First-principles data

[r2SCAN] Mg2Pb3S4Se in C2/m, neutral Pb vacancy (V_Pb) (next to 3 S and 3 Se), 30-atom cell: average outward displacement of the defect's nearest neighbors = 0.071 angstrom, max. displacement of host atoms = 0.138 angstrom
[r2SCAN] Mg5Pt2 in P-1, neutral Mg vacancy (V_Mg) (next to 8 Mg and 4 Pt), 28-atom cell: average outward displacement of the defect's nearest neighbors = -0.065 angstrom, max. displacement of host atoms = 0.209 angstrom
[r2SCAN] V3W5 in P4/mmm, neutral vanadium vacancy (Vac_V) (site 1 of 2), 32-atom cell: average outward displacement of the defect's nearest neighbors = -0.035 angstrom, max. displacement of host atoms = 0.037 angstrom
[r2SCAN] LaAg6Al6 in C2/m, neutral Al vacancy (V_Al) (site 2 of 2), 26-atom cell: average outward displacement of the defect's nearest neighbors = -0.055 angstrom, max. displacement of host atoms = 0.166 angstrom